monoclinic Hf1 Mo1 Si4 W2 (space group Pm)
functional: r2SCAN meta-GGA
avg. NN distance at the Mo site (7 neighbors): 2.621 Å